PtBiSb [P213] | r²SCAN+rVV10 | magnetic moment: 0.0 μ_B/atom
Re4As6Se3 [R3m] | DFT-r2SCAN | magnetic moment: 0.0 μ_B/atom
ScIn(PO4)2 [I-4m2] | DFT-r2SCAN | magnetic moment: 0.0 μ_B/atom
La2MgO4 [Cmce] | DFT-r2SCAN | magnetic moment: 0.0 μ_B/atom
Ca5Pd2Ge [Ima2] | DFT-r2SCAN | magnetic moment: 0.0 μ_B/atom
alpha-TiAu | DFT-r2SCAN | magnetic moment: 0.0 μ_B/atom
Rb2LiAlCl6 [Fm-3m] | r²SCAN+rVV10 | magnetic moment: 0.0 μ_B/atom
Ba2Pd2Zn [C2/c] | DFT-r2SCAN | magnetic moment: 0.0 μ_B/atom
Na2SnS2 [Pnma] | r²SCAN+rVV10 | magnetic moment: 0.0 μ_B/atom
CsThRu4As4 [P4/mmm] | DFT-PBE | magnetic moment: 0.0 μ_B/atom
LiNbTe2 [P6_3/mmc] | r²SCAN+rVV10 | magnetic moment: 0.0 μ_B/atom
FeOCl [Pmmn] | r²SCAN+rVV10 | magnetic moment: 0.0 μ_B/atom
Ta2Se3 [R3m] | r²SCAN+rVV10 | magnetic moment: 0.0 μ_B/atom
Al2CO [Pmc2_1] | HSE06+D3 | magnetic moment: 0.0 μ_B/atom
ordered PbI1.5Br0.5 [R3m] | r²SCAN+rVV10 | magnetic moment: 0.0 μ_B/atom
Tl2AlBS4 [C2] | DFT-r2SCAN | magnetic moment: 0.0 μ_B/atom
Os4B5 [P6_3/mmc] | DFT-r2SCAN | magnetic moment: 0.0 μ_B/atom
Cs2PtAs2 [Cmcm] | r²SCAN+rVV10 | magnetic moment: 0.0 μ_B/atom
Mg2HfNb6O11 [P-3m1] | DFT-r2SCAN | magnetic moment: 0.0 μ_B/atom
MnV2O7 [R-3] | r²SCAN+U | magnetic moment: 0.0 μ_B/atom
fcc Pb | DFT-r2SCAN | magnetic moment: 0.0 μ_B/atom
CsTmS2 [P6_3/mmc] | r²SCAN+rVV10 (remark: 4f moments left out) | magnetic moment: 0.0 μ_B/atom
LiNi3O6 [C2/m] | r²SCAN+U (remark: the magnetic order is undecided) | magnetic moment: 0.1 μ_B/atom
ScSF [P4/nmm] | DFT-r2SCAN | magnetic moment: 0.0 μ_B/atom
CsAu5Sn4 [P-3m1] | DFT-PBE | magnetic moment: 0.0 μ_B/atom
Y2AsI2 [R-3m] | optB86b-vdW | magnetic moment: 0.0 μ_B/atom
FeAlB [Cmcm] | DFT-r2SCAN | magnetic moment: 0.5 μ_B/atom
SrSbF5 [Pbcm] | DFT-r2SCAN | magnetic moment: 0.0 μ_B/atom
zircon-type ScPO4 [I4_1/amd] | DFT-r2SCAN | magnetic moment: 0.0 μ_B/atom
Zr3N3Br2Cl [C2/m] | r²SCAN+rVV10 | magnetic moment: 0.0 μ_B/atom
Cu5Sn2S7 [C2] | DFT-r2SCAN | magnetic moment: 0.0 μ_B/atom
Rb3MgH5 [P4/mmm] | DFT-r2SCAN | magnetic moment: 0.0 μ_B/atom